Simulation summary

a free-standing (111) film of 8 cation layers cut from polar orthorhombic (Pca21) HfO2, polar axis c, with 1 × (OH⁻ added on the positive face and H⁺ added on the negative face) per 45 Å² cell / r2SCAN+rVV10 (remark: not checked against measurements) / avg. cation Bader charge, cation layer no. 7 from positive polar face: 2.67 e / avg. cation Bader charge, cation layer no. 8 from positive polar face: 2.64 e
a free-standing (101) film of 8 cation layers cut from polar orthorhombic (Pca21) ZrO2, polar axis c, with 5 H2O taken up on each face per 37 Å² cell / r2SCAN+rVV10 (remark: not checked against measurements; it may have no barrier to the lower form; only metastable) / avg. cation Bader charge, cation layer no. 7 from positive polar face: 2.70 e / avg. cation Bader charge, cation layer no. 8 from positive polar face: 2.71 e
a free-standing (111) film of 10 cation layers cut from monoclinic (P21/c) Hf0.5Zr0.5O2, Hf and Zr in alternate planes, bare / r2SCAN+rVV10 (remark: not checked against measurements) / layer-averaged cation Bader charge (cation layer 7, numbered from the side with the higher vacuum level): 2.66 e / layer-averaged cation Bader charge (cation layer 8, numbered from the side with the higher vacuum level): 2.66 e / layer-averaged cation Bader charge (cation layer 9, numbered from the side with the higher vacuum level): 2.66 e / layer-averaged cation Bader charge (cation layer 10, numbered from the side with the higher vacuum level): 2.63 e
a free-standing (110) film of 10 cation layers cut from rock salt (Fm-3m) MgO, 2×2 cell, with 2 × (O replaced by NH) on each face per 50 Å² cell / r2SCAN+rVV10 (remark: not checked against measurements; sensitive to the arrangement of H) / layer-averaged cation Bader charge (cation layer 7, numbered from the side with the higher vacuum level): 1.67 e / layer-averaged cation Bader charge (cation layer 8, numbered from the side with the higher vacuum level): 1.67 e / layer-averaged cation Bader charge (cation layer 9, numbered from the side with the higher vacuum level): 1.66 e / layer-averaged cation Bader charge (cation layer 10, numbered from the side with the higher vacuum level): 1.63 e